Computed values

| Formula | Symmetry | System | Theory | Result |
|---|---|---|---|---|
| indium gallium sulfide (InGaS<sub>3</sub>) | P6<sub>1</sub> | substitutional Ru impurity at the Ga site, 1 in 6 | DFT (r2SCAN) | unit cell dimension a 6.795 angstrom; lattice parameter c 17.92 angstrom; average of the 4 shortest interatomic distances from the doping site 2.306 angstrom; change in cell volume per atom -0.735 % |
| iron boride (FeB<sub>4</sub>) | Pnnm | substitutional Al impurity at the Fe site, 1 in 8 | DFT (r2SCAN) | unit cell dimension a 4.579 angstrom; b-axis lattice constant 5.269 angstrom; lattice parameter c 2.989 angstrom; average of the 12 shortest interatomic distances from the doping site 2.162 angstrom; change in cell volume per atom 1.518 % |
| copper mercury tin sulfide (Cu<sub>2</sub>HgSnS<sub>4</sub>) | Pmn2<sub>1</sub> | - | DFT (r2SCAN) | unit cell dimension a 7.855 angstrom; b-axis lattice constant 6.736 angstrom; lattice parameter c 6.450 angstrom |
| Sn2Ge2Se3Te | Pm | Sb substituting for Te (3-fold site), 1 in 4 | r2SCAN+rVV10 | unit cell dimension a 9.175 angstrom; b-axis lattice constant 4.031 angstrom; lattice parameter c 11.40 angstrom; average of the 3 shortest interatomic distances from the doping site 2.737 angstrom; change in cell volume per atom -1.282 % |